Computed values

According to PBEsol ΔSCF on r²SCAN+rVV10 geometries, a surface Ni atom (bonded to H and 5 Si, and to Si of the adsorbate; 0.2 Å above the adsorbate-free surface's top heavy atom) beside intact adsorbed SiH3(NMe2) on bare NiSi(010), in the setting Pnma, whose b is the shortest axis (coverage 0.89 per nm²) (remark: its lab check passed, but had no case like this; the thin slab distorts; the surface is metastable, as it has a lower form) has a Ni 2p3/2 CLS relative to the substrate component of -0.40 eV.

According to r²SCAN ΔSCF on r²SCAN+rVV10 geometries, a surface Ni atom (bonded to H and 9 Ni; level with the adsorbate-free surface's top heavy atom; one of 2 alike) beside the adsorbed product of the step NH3 → NH2* + H* (NH3 dissociates at a bond to H) on bare Ni(111) (coverage 1.20 per nm²) (remark: the product may have lower forms; about the mean of a spin-split line) has a Ni 2p3/2 CLS relative to the substrate component of -0.23 eV, a ΔBE_initial(Ni 2p3/2) vs. substrate peak of -0.42 eV and a relaxation contribution to the Ni 2p3/2 chemical shift with respect to the substrate peak of 0.19 eV.